Calculated properties

GGA-PBEsol run on Zr4SeS3 [#5] finished: mixing energy relative to ZrS and ZrSe in the I41md structure = 16.55 meV atom⁻¹